DFT results

We ran HSE06 on Mg2MnCdS2Te2 in Cm and found that its net magnetization is 0.6 Bohr magnetons per atom. When FeZn₂ (001) in #63 (10.5 Å film) is calculated with HISS, the work function Φ is 4.6 eV. When KCdBiCl₆ in #149 is calculated with r²SCAN, the ΔEf is -1.5 eV/atom. We ran PET-MAD-S 1.6 (machine-learned potential) on ordered Sr₀.₅Ca₀.₅Ru₂Ga₅ in #12 and found that its highest Γ-point phonon frequency of the simulation cell is 318.3 cm^-1.